When the reaction Ni(tmeda)Cl2* + Si* → Ni(tmeda)Cl* + SiCl* on Ni/Si-terminated NiSi(111) (tmeda: tetramethylethylenediamine) is calculated with optB88-vdW//rev-vdW-DF2 (remark: the same calculation in rev-vdW-DF2 missed its lab check; the surface itself rearranges; a much lower path may exist; only an estimate, as no saddle converged; further bonds break past the saddle), the reaction barrier referenced to the separately adsorbed reactants is 1.47 eV.

We ran RPBE//rev-vdW-DF2 on CH3CH(C)CH3(ads) on NiAl(110) with Al/Ni termination (remark: the same calculation in rev-vdW-DF2 missed its lab check) and found that its reaction energy of formation from gaseous CH4 and gaseous H2 is 4.40 eV.

We ran rev-vdW-DF2 on the band of the rock of CH3 bonded to C (mixed with the skeletal bend at C bonded to three C and N; the 4th highest in wavenumber of 4 such; one mode per cell) at the reacting site after the step O-H* + Mo(NtBu)2(NMe2)2 → O-Mo(NtBu)2(NMe2)* + HNMe2 on α-cristobalite SiO2(101) with 4.9 single silanols per nm² (1.6 nm² cell) (remark: such values missed their lab check in r2SCAN+rVV10; the product may have lower forms; less sure, as it couples to atoms that were held) and found that its ω_harm is 551 cm^-1.

We ran PBE0-D3(BJ)//ωB97X-D3(BJ) on the gas-phase dissociation Ge2 → Ge + Ge (parent molecule: digermanium) (remark: not checked against measurements; an atom's spin-orbit lowering may be too small) and found that its dissociation energy at 0 K is 2.83 eV.

When a Si atom (in C2H6ClSi; bonded to 2 C and Cl, and to O of the surface) of reacted SiMe2Cl2 (split into C2H6ClSi (on O and Ru) and Cl (on Ru)) on Ru(0001)-p(2×2)-O (θ = 1/4, hcp sites) (θ = 0.99 nm⁻²) is calculated with r²SCAN on r²SCAN+rVV10 geometries (remark: other products may be lower), the Si Bader charge (ground state) is 2.89 e, the QTAIM charge of Si in the presence of the core hole, including the hole's charge is 2.28 e and the adsorbate's uptake of Bader electrons in response to core ionisation (overstates the charge transfer) is 0.60.

When the Ge–O complex (Ge_Ga–O_i) in β-gallium sesquioxide (charge-state-specific ground-state geometry) is calculated with r²SCAN (remark: not checked against measurements), the relaxation volume at charge -1, Fermi level at the top of the valence band is 10.9 Å³, the trace of the relaxation volume tensor for q = -1, EF at the CBM is 3.7 Å³, the sensitivity of the defect formation energy to biaxial tensile strain in the (001) plane, charge state -1, electron chemical potential at the VBM is -169 meV/% and the first derivative of the defect formation energy with respect to tensile strain, [100] uniaxial stress, q = -1, Fermi level pinned at the top of the valence band is -3 meV/%.

When CoCl2* + SiCl3* → CoCl* + SiCl4* on CoSi(100) (Co/Si termination) is calculated with harmonic transition-state theory on rev-vdW-DF2 (remark: this method missed its lab check on barriers; a lower minimum than the products' lies just after the saddle), the log10(k_rev/s⁻¹) at 300 °C, per site at unit coverages is 13.1.

We ran optB88-vdW//rev-vdW-DF2 on Co(CO)4* → Co(CO)3* + CO* on Si/CoSi2(111) (Si-terminated substrate, 16.1 added Si/nm²) (cell cross-section 1.12 nm^2) (remark: this method puts whole depositions too far uphill) and found that its reaction energy with each species adsorbed separately is 0.79 eV.